r²SCAN+rVV10 gives an unsupported 7-cation-layer slab model of the (0001) surface of α-Al2O3 (corundum, R-3c) (indexed with a 4.8 × 4.8 × 13.0 Å unit cell, 2×2 lateral cell, unpassivated faces, 2 Mg at Al sites plus 1 vacant O site per 78 Å² cell, dopants in the innermost layers) (remark: not checked against measurements) a solution energy (taking up rock-salt MgO and giving off corundum) of 1.643 eV per Mg and an absolute change in vacuum-level offset upon doping of 0.00 eV.
r²SCAN+rVV10 predicts that a slab model of the orthorhombic Pca21 ZrO2 (100) surface (free-standing, 6 cation layers) (polar axis along c, 1×2 supercell, clean surfaces, 1 Mg substituting for Zr in the outermost cation layer, 1 O vacancy, both per 51 Å² supercell) (remark: not checked against measurements; the doped film is only metastable) has a magnesium dissolution energy (rock-salt MgO in, monoclinic ZrO2 out) of 0.326 eV per Mg and a ΔE_vac(doped) − ΔE_vac(undoped) with ΔE_vac taken as dopant-side face minus far face of -0.01 eV.